The reaction GaCH3(g) → GaCH3* (adsorption of a growth species) on GaN(0001):H (0.75 ML H coverage, 1.05 nm² surface cell) was studied in r²SCAN+rVV10 (remark: not checked against measurements), where its adsorption energy (negative if bound) equals -2.50 eV. A Pt substitutional on Ga in corundum-type Ga₂O₃ was studied in DD-RSH-CAM (remark: a lower state may be missing), where its emission width at 300 K (hole capture at charge 0) equals 0.82 eV. atomic Cl adsorbed on Co/Si-terminated CoSi(100) precovered with 10.2 O per nm² (1.17 nm² cell) was studied in r²SCAN+rVV10//rev-vdW-DF2 (remark: the same calculation in rev-vdW-DF2 missed its lab check on clean surfaces; the surface itself rearranges; the energy of spin polarization is rev-vdW-DF2's; the layer rearranges into a lower form than its reference; the layer has a lower arrangement that the search missed; may include a further rebuilding of the surface; the slab's lower magnetic state isn't used), where its adsorption energy (negative if bound) equals -3.89 eV. A Ga atom (bonded to 4 O; 2.92 Å from the defect) at interstitial H (charge -1; as a hydroxyl; nearest metals Zn at 2.5 Å, In at 2.7 Å, In at 2.7 Å, Ga at 2.9 Å and Ga at 3.6 Å) in low-density amorphous structure of InGaZnO₄ at 4.75 grams per cubic centimetre was studied in LAK on r²SCAN geometries (remark: such values missed their lab check; a learned potential made the glass; it may ionize in a larger cell; metals trap two of the electrons, and in HSE06 such forms are almost never as stable as charge +1), where its quadrupole coupling C_Q of ⁷¹Ga equals 23.3 MHz. Within HISS, an interstitial Ta atom in 4H-SiC (net spin moment: 0 μB for charge +1, 1 μB for charge 0) (remark: a lower electronic state was found; such values missed their lab check) is found to have a relaxation energy (charge +1, from the geometry of charge 0) of 0.57 eV, a Huang Rhys factor (charge +1, from the geometry of charge 0) of 22, an effective phonon energy (charge +1, along the +1/0 configuration coordinate) of 23 meV, a relaxation energy (charge 0, from the geometry of charge +1) of 0.49 eV, a Huang Rhys factor (charge 0, from the geometry of charge +1) of 12 and an effective phonon energy (charge 0, along the +1/0 configuration coordinate) of 34 meV. WOCl₄ + SiH₂I₂ → WOCl₃I + SiH₂ClI (gas-phase ligand exchange) was studied in transition-state theory with Eckart tunneling on PW6B95-D3(BJ)//ωB97X-D3(BJ) (remark: not checked against measurements), where its log10 of the rate constant in cm³ molecule⁻¹ s⁻¹ (100 °C, high-pressure limit) equals -24.8, its log10 of the rate constant in cm³ molecule⁻¹ s⁻¹ (200 °C, high-pressure limit) equals -22.8, its log10 of the rate constant in cm³ molecule⁻¹ s⁻¹ (300 °C, high-pressure limit) equals -21.5 and its log10 of the rate constant in cm³ molecule⁻¹ s⁻¹ (400 °C, high-pressure limit) equals -20.5. Ca₂Ni₃Ge₂ (No. 51) (r2SCAN-optimized geometry with lattice parameters b < c < a) was studied in r²SCAN + SOC, where its ballistic conductance per area (across the (111) plane) equals 0.437 ×10¹⁵ S/m². Within r²SCAN, a Zn atom (bonded to 5 O; 3.31 Å from the defect) at an O vacancy holding two H (charge 0; as two H on metals; the missing O was bonded to 2 Ga and 2 Zn; nearest metals Ga at 1.9 Å, Zn at 2.3 Å, Zn at 2.7 Å, Zn at 3.0 Å and Ga at 3.0 Å) in amorphous Ga-Zn oxide (Ga:Zn = 1:1) (remark: not checked against measurements; a learned potential made the glass; with the core hole its sign may differ) is found to have an initial-state Zn 1s binding-energy shift (relative to its element's mean in the defect-free film) of 0.13 eV and an initial-state Zn 1s binding-energy shift (relative to the same atom without the defect) of 0.47 eV. Within harmonic transition-state theory on rev-vdW-DF2, the reaction CHC* → CH* + C* on Ni/Si-terminated NiSi(010) (axes b < a < c) (remark: this method missed its lab check on barriers; the saddle has no imaginary mode on a rigid slab; the barrier may be too low, as DFT didn't follow the whole path) is found to have a log10 of the forward rate constant in s⁻¹ (200 °C) of 4.4, a log10 of the forward rate constant in s⁻¹ (300 °C) of 5.9, a log10 of the forward rate constant in s⁻¹ (400 °C) of 7.0 and a log10 of the backward rate constant in s⁻¹ (300 °C, per site at unit coverages) of 4.2. Within ωB97M-V/SMD//B3LYP-D4 with no outer waters and a literature proton hydration energy, [Ru(C₂H₈N₂)(H₂O)₄]3+ = [Ru(C₂H₈N₂)(OH)(H₂O)₃]2+ + H+ (aqueous) (ligand, in any protonation state: ethylenediamine) (remark: this method missed its lab check; the method's mean absolute error on like measurements is 4.1 log units) is found to have a pKa at 25 °C of -5.0 and a standard Gibbs energy of reaction at 25 °C of -28.3 kJ/mol. Within PBEsol + Boltzmann transport with a constant relaxation time, CuBe (No. 221) (cell and coordinates from the r²SCAN meta-GGA) (remark: the same calculation in r2SCAN missed its lab check on Hall coefficients for a constant mean free path) is found to have an ordinary weak-field Hall coefficient at 295 K (negative if electron-like) of 0.323 ×10⁻¹⁰ m³/C. Within rev-vdW-DF2, the band of the umbrella of SiH3 bonded to O (mixed with the Si-O stretch of O bonded to Hf and Si; antisymmetric Hf-O stretch of O bonded to Hf and Si; the higher in wavenumber of 2 such; one mode per cell) at the reacting site after the step Hf-O-H* + SiH3(NiPr2) → Hf-O-SiH3* + HNiPr2 (earlier: HfCl4 binds at O-H and loses Cl as HCl, then H2O replaces the grafted group's Cl with OH, releasing HCl (three times)) on (101)-oriented alpha-cristobalite SiO₂ with 4.9 Q3 Si-OH surface sites per nm² (supercell cross-section 1.6 nm²) (remark: not checked against measurements; the product may have lower forms) is found to have an infrared intensity (per cell, field normal to the surface) of 340 km/mol.